| Formula | Space group | Case | Theory | Remark | Result |
|---|---|---|---|---|---|
| TaP | I41md | slip by [100] on (010), between atomic planes 1.66 Å apart | r2SCAN meta-GGA | not checked against measurements | unstable stacking-fault energy, also relaxed sideways 2510 mJ/m²; position of the unstable stacking fault as a fraction of the slip vector (normal and lateral relaxation) 0.42 |
| BN | F-43m | slip by 1/2[1-10] on (111), in the shuffle set, with 2×10²⁰ free holes per cm³ | PBEsol on r2SCAN geometries | not checked against measurements | unstable stacking-fault energy, also relaxed sideways 6562 mJ/m² |